Simulation summary

| crystal | space group | case | method | remark | work function [eV] | observed |
|---|---|---|---|---|---|---|
| (100) tetragonal Ag3 In1 surface | I4/mmm, tetragonal | 8.3 Å film | v2-sregTM | - | 4.3 | - |
| Nb1 P3 Ta2 | - | (10-10)-cut slab, about 10 Å thick ({11-20} on the underlying hexagonal axes), with Mo for the outermost Ta | mBEEF | - | 4.3 | - |
| (0001) rhombohedral Fe surface | R-3m, rhombohedral | 13.5 Å film | AM05 | - | 5.1 | Fe (α): work function 4.5 eV (Richardson value, thermionic emission) |
| (10-10) hexagonal Pd2 Sb1 Zr1 surface | P6_3/mmc, hexagonal | 7.7 Å film | r²SCAN | - | 3.9 | - |
| (11-20) hexagonal Ba3 Ca1 surface | P-6m2, hexagonal | 4.2 Å film | LDA | doubtful: a label or description may not fit the structure that was computed | 2.5 | - |
| Mo2As3 | P21/m | (100) surface, 12.0 Å film | LDA | - | 5.2 | - |
| (100) orthorhombic Al1 Pd2 Sr2 surface | Fdd2, orthorhombic | 5.1 Å film | r²SCAN | - | 2.8 | - |
| Rh4Al | I4/m | (110) surface, 8.4 Å film | r²SCAN | - | 4.8 | - |
| Ta5Ga3 | I4/mcm | (101) surface, 11.3 Å film | r²SCAN | - | 4.3 | - |
| Ag4Sn2Se5 | R-3m | (10-11) surface, 7.2 Å film | r²SCAN | - | 5.3 | - |
| (0001) trigonal Co2 Ga2 Sn1 surface | P-3m1, trigonal | 9.7 Å film | HSE06 | - | 4.7 | - |
| Nb1 Rh1 | - | (001)-cut slab, about 11 Å thick, with Ta for the outermost Nb | BLYP | - | 4.1 | - |
| (11-20) rhombohedral Ba2 Ga2 Sr1 Zn2 surface | R-3m, rhombohedral | 11.2 Å film | HSE06 | - | 2.7 | - |
| (010) orthorhombic B2 Gd1 Ru2 surface | Fddd, orthorhombic | 8.9 Å film | PBEsol+SOC | - | 4.2 | - |
| Y5CuGa4 | P4/mmm | (101) surface, 3.4 Å film | HISS | - | 3.5 | - |
| (110) ε-Ti2N surface | - | 13.9 Å film | BEEF-vdW | - | 3.7 | - |
| Hf2Ge | I4/mcm | (100) surface, 13.1 Å film | optPBE-vdW | - | 3.3 | - |
| (110) tetragonal C5 Hf1 Nb1 Ti3 surface | I4mm, tetragonal | 6.6 Å film | PBEsol | - | 4.0 | - |
| (10-10) hexagonal Al3 In2 Rh1 Y3 surface | P-62m, hexagonal | 12.3 Å film | MGGAC | - | 3.6 | - |
| (100) tetragonal Pd6 Sn1 Te2 surface | I4mm, tetragonal | 8.0 Å film | HSE12s | - | 4.7 | - |
| Ni1 S2 | - | Ir-on-Ni substitution (Ir_{Ni}) in a sheet, 1 in 8 | TASK | - | 5.2 | - |
| Rh2 Ti1 | - | (010)-cut slab, about 8 Å thick, with Ir for the outermost Rh | r²SCAN | - | 4.7 | - |
| In1 Ru1 Zr1 | - | (010)-cut slab, about 12 Å thick ({001} on the underlying tetragonal axes), with Cd for the outermost In | HSE12s | - | 3.5 | - |
| Pd2AsTe | P21/c | (010) surface, 6.4 Å film | HSE06 | - | 5.0 | - |